Calculated properties

We ran PW91 on orthorhombic InAl2P3 in Pmm2 ((010) plane strained biaxially by -3.6%, remaining dimensions unchanged) and found that its calculated minimum direct energy gap is 1.246 eV.